Computed values

r2SCAN predicts that V_Si near the SiO2/4H-SiC(1-100) interface (at a depth of 3.8 Å in the 4H-SiC from interface 2, site bound to 4 C) (remark: one site in one model; the defect moves or rebonds away from this site; the same calculation in HSE06 missed its lab check) has a Fermi level above the 4H-SiC VBM at which charge states +2 and +1 have equal formation energy of 0.84 eV, a Fermi level above the 4H-SiC VBM at which charge states +1 and 0 have equal formation energy of 1.51 eV and a Fermi level above the 4H-SiC VBM at which charge states 0 and -2 have equal formation energy of 1.76 eV.